{"formula": "In3PSb2", "sg": "P3m1", "case": "S substituting for Sb (site 1 of 2), 1 in 8", "xc": "PBE+SOC", "density of states within about 0.4 eV of the Fermi energy [states/eV per atom]": 0.134}